[Slack's formula on r2SCAN's elastic constants] InVO4-III: κL (Slack, 300 K) = 5.3 W/(m K)
[Slack's formula on r2SCAN's elastic constants] MgZnO2 in #33: κL (Slack, 300 K) = 2.72 W/(m K)
[Slack's formula on r2SCAN's elastic constants] Li2ZrN2 in #164: κL (Slack, 300 K) = 80.0 W/(m K)
[Slack's formula on r2SCAN's elastic constants] Cd2BeO3 in #36: κL (Slack, 300 K) = 2.13 W/(m K)